Crystal & Symmetry & System & Theory & Remark & Result \\
\hline
ζ-niobia & - & Fe$_\text{Nb}$ defect & DD-RSH-CAM & a charge may not be stable; less sure for a partly filled d or f shell; this method missed its lab check & ε(−1/−2) − E$_{v}$ 2.01 eV; E$_{c}$ − ε(−1/−2) 2.80 eV \\
alpha-quartz GeO2 & P3121 & N on O's site next to N on O's site, charge 0 & r2SCAN & such values missed their lab check & initial-state Ge 2p BE shift vs. pristine bulk (one atom at 1.9 Å from the defect center, lower-valued of 2 distinct environments there) 0.09 eV; initial-state ΔE$_{B}$(Ge 2p) w.r.t. perfect crystal (one atom at r = 1.9 Å from defect center, higher-valued of 2 site types at this r) 0.19 eV; initial-state Ge 2p core-level binding energy shift relative to the pristine crystal for an atom 2.6 Å from the defect center -0.01 eV; initial-state O 1s core-level binding energy shift relative to the pristine crystal for an atom 2.7 Å from the defect center -0.05 eV; mean initial-state O 1s binding energy shift of 3 atoms at 2.9 Å from the defect centre, relative to the pristine crystal 0.02 eV; initial-state Ge 2p core-level binding energy shift relative to the pristine crystal for an atom 3.0 Å from the defect center 0.16 eV \\